DFT results

Holes in Sr2IrTaO6 (space group C2/m) was studied in HSE06+SOC, where its peak thermoelectric power factor per relaxation time at 300 K equals 20 ×10¹⁰ W/(m K² s), its peak thermoelectric power factor per relaxation time at 600 K equals 33 ×10¹⁰ W/(m K² s) and its peak thermoelectric power factor per relaxation time at 900 K equals 39 ×10¹⁰ W/(m K² s).
Within r²SCAN+SOC, n-type conduction in Sr2Ge3O8 (space group C2/m, No. 12) is found to have a peak thermoelectric power factor per relaxation time at 300 K of 2.6 ×10¹⁰ W/(m K² s), a peak thermoelectric power factor per relaxation time at 600 K of 7.2 ×10¹⁰ W/(m K² s) and a peak thermoelectric power factor per relaxation time at 900 K of 13 ×10¹⁰ W/(m K² s).